DFT results

When Ni2O6SnZr (R3) is calculated with GAM (remark: not the ground state), the largest local magnetic moment (spin contribution) is 1.527 Bohr magnetons.

We ran DFT-HSE06 on Cl4La3NdTe4 (I4mm) and found that its largest local magnetic moment (spin contribution) is 2.851 Bohr magnetons.

We ran HISS on BaCrO4Sr(010) (P21/m) (11.5 Å slab) and found that its largest local magnetic moment (spin contribution) is 1.636 Bohr magnetons.

When a nanosheet of rhombohedral CrI3 (1 monolayer) is calculated with rVV10, the largest local magnetic moment (spin contribution) is 2.972 Bohr magnetons, the magnetocrystalline anisotropy energy per unit film area (positive for an easy axis) is 0.440 mJ/m² and the orbital moment of the most magnetic element is 0.078 Bohr magnetons.

When K3Ta2FeO9 (P-3m1) is calculated with DFT-r2SCAN, the largest local magnetic moment (spin contribution) is 2.379 Bohr magnetons.

When Ni5O8(100) (C2/m) (9.0 Å slab) is calculated with DFT-HSE06 (remark: not the ground state), the largest local magnetic moment (spin contribution) is 1.704 Bohr magnetons.

We ran GAM on Mg2MnO3 (C2/m) and found that its largest local magnetic moment (spin contribution) is 4.502 Bohr magnetons.

When NbO4V (P2/c) is calculated with DFT-r2SCAN, the largest local magnetic moment (spin contribution) is 1.595 Bohr magnetons.

We ran CAM-B3LYP on Na replacing Si (Na_Si) in zinc-blende GeSi (substituted fraction x = 1/27) and found that its largest local magnetic moment (spin contribution) is 0.113 Bohr magnetons.

When Fe(111) (Fm-3m) (5.9 Å slab) is calculated with DFT-r2SCAN (remark: doubtful), the largest local magnetic moment (spin contribution) is 3.082 Bohr magnetons.

We ran MS1 on Fe4Hf5Mn (P4/mmm) (remark: doubtful) and found that its largest local magnetic moment (spin contribution) is 0.003 Bohr magnetons.

We ran DFT-r2SCAN on BaMnO6W (P312) and found that its largest local magnetic moment (spin contribution) is 2.652 Bohr magnetons.

We ran TASK on F6InSbV (P3) and found that its largest local magnetic moment (spin contribution) is 2.777 Bohr magnetons.

We ran DFT-PBEsol on Nb replacing Si (Nb_Si) (site 2 of 4) in O2Si (P1) (doped with 25% niobium) (remark: doubtful: differences from other cells or methods may come from unequal k-meshes, smearings or other settings) and found that its largest local magnetic moment (spin contribution) is 0.404 Bohr magnetons.

We ran optPBE-vdW on neutral interstitial H (H_i) in Cs3FO4S (P-43m) (36-atom simulation cell) (remark: doubtful: differences from other cells or methods may come from unequal k-meshes, smearings or other settings) and found that its largest local magnetic moment (spin contribution) is 0.362 Bohr magnetons.

We ran DFT-PBEsol on the (110) surface of MgVO3 (Cmcm) (9.3 Å film) and found that its largest local magnetic moment (spin contribution) is 0.747 Bohr magnetons.

When MgMnO6Sc2(11-20) (R-3) (10.5 Å slab) is calculated with DFT (LDA), the largest local magnetic moment (spin contribution) is 2.862 Bohr magnetons.

We ran DFT-PBEsol on Ba2O9V3 (P21) and found that its largest local magnetic moment (spin contribution) is 0.713 Bohr magnetons.

We ran r²SCAN+SOC on a nanosheet of CdCl2-type Cl2Co (2L) and found that its largest local magnetic moment (spin contribution) is 2.626 Bohr magnetons and its maximum absolute local orbital moment is 0.084 Bohr magnetons.

When O6Pb2RuTa(11-20) (R-3) (5.6 Å slab) is calculated with DFT-HSE06, the largest local magnetic moment (spin contribution) is 0.571 Bohr magnetons.

When Ba3Cl2Er2O5 (I4/mmm) is calculated with DFT-PBEsol, the largest local magnetic moment (spin contribution) is 2.850 Bohr magnetons.

We ran DFT-HSE06 on C replacing O (C_O) (next to 1 Sn) in Ruddlesden-Popper Ba2O4Sn (doped with 25% carbon) (remark: doubtful) and found that its largest local magnetic moment (spin contribution) is 1.212 Bohr magnetons.

We ran MVS on La2ZnCrO6 (R-3) and found that its largest local magnetic moment (spin contribution) is 2.106 Bohr magnetons.

We ran mBEEF on F3Fe (I41/amd) and found that its largest local magnetic moment (spin contribution) is 4.264 Bohr magnetons. As measured, F3Fe (pyrochlore, Fd-3m) has an ordered moment of 3.32 μB (for Fe, neutron diffraction).

We ran MGGAC on S5SeSn2V (Cm) and found that its largest local magnetic moment (spin contribution) is 1.266 Bohr magnetons.

When Rb replacing Sr (Rb_Sr) (6-fold site) in O5SiSr3 (P4/ncc) (substituted fraction x = 1/12) is calculated with DFT-PBEsol, the largest local magnetic moment (spin contribution) is 0.294 Bohr magnetons.

We ran DFT (LDA) on Re replacing Mg (Re_Mg) in beta-NaFeO2-type MgN2Si (doped with 25% rhenium) (remark: doubtful: differences from other cells or methods may come from unequal k-meshes, smearings or other settings) and found that its largest local magnetic moment (spin contribution) is 0.022 Bohr magnetons.

We ran HSE12 on the (100) surface of Mg3MnO4 (I4/mmm) (8.5 Å film) (remark: not the ground state) and found that its largest local magnetic moment (spin contribution) is 4.398 Bohr magnetons.

We ran AM05 on HfO6V2(110) (C2/m) (9.7 Å slab) and found that its largest local magnetic moment (spin contribution) is 0.990 Bohr magnetons.

When GaInMn2O6 (R3) is calculated with r²SCAN+rVV10, the largest local magnetic moment (spin contribution) is 4.120 Bohr magnetons.

We ran DFT-HSE06 on FeNi6Rh (P-6m2) and found that its largest local magnetic moment (spin contribution) is 3.457 Bohr magnetons.

We ran HLE17 on BCrF6In (P1) and found that its largest local magnetic moment (spin contribution) is 3.794 Bohr magnetons.